DFT results

compound & system & method & remark & initial-state O 1s core-level binding energy shift relative to the O average in the defect-free film [eV] & initial-state O 1s core-level binding energy shift relative to the same atom in the defect-free structure [eV] \\
\hline
amorphous InGaZnO4 & O atom (neighbours Zn at 1.95 Å (which has 4 O), Zn at 1.98 Å (3 O), In at 2.08 Å (5 O), Zn at 2.23 Å (5 O); 2.74 Å from the defect) at an O vacancy holding one H (charge -1; as H on metal; the missing O was bonded to 2 In, 1 Ga and 1 Zn; nearest metals In at 1.6 Å, In at 2.0 Å, Zn at 2.2 Å, Ga at 3.3 Å and Ga at 3.4 Å) & r2SCAN & not checked against measurements; a learned potential made the glass; metals trap two of the electrons, and in HSE06 such forms are almost never as stable as charge +1; without the cell's charged background, about 0.2 eV higher per unit of positive charge; with the core hole its sign may differ & -0.20 & 0.48 \\